{"compound": "MgTi2C", "space_group": "R-3m", "method": "GGA-PBEsol", "remark": "without LO-TO splitting", "top zone-centre optical mode [1/cm]": 655}
{"compound": "AgNi2VS4", "space_group": "P-42m", "system": "(001) plane strained biaxially by -1%", "method": "r²SCAN", "magnetic moment per atom [μ_B/atom]": 0.25}
{"compound": "Sr2Ru2CP2", "space_group": "C2/m", "system": "lattice fixed to that of Sr2Fe2CP2", "method": "PBEsol+DMFT", "long-time d-shell moment in the paramagnet (maximum over sites) [Bohr magnetons]": 0.051, "largest equal-time local magnetic moment of any d shell [Bohr magnetons]": 1.461, "mass enhancement factor": 1.057}
{"compound": "Be2Pb5S5Se2", "space_group": "Cm", "method": "SevenNet-l3i5 (machine-learned potential)", "volume [Å³ per atom]": 28.1}
{"compound": "LiNbCoAl", "space_group": "P-43m", "method": "r²SCAN", "crystallographic density D_x [g/cc]": 5.741, "⟨d_NN⟩ [angstrom]": 2.547, "unit cell dimension a [angstrom]": 5.990}
{"compound": "SrMn2N3", "space_group": "Cmcm", "system": "-2.25% biaxial strain parallel to (010), zero out-of-plane strain", "method": "PBEsol+DMFT", "theoretical energy gap [eV]": 0.00}
{"compound": "1T-TiSe2", "system": "uniaxial strain ∥ [1-100]: -0.75%", "method": "vdW-DF3-opt1", "density of states within about 0.2 eV of the Fermi energy [states/eV per atom]": 0.309, "avg. Fermi velocity v_F [10⁵ m/s]": 3.540}
{"compound": "FeCoAl2", "space_group": "I41/amd", "method": "LDA", "volume [Å³ per atom]": 11.0}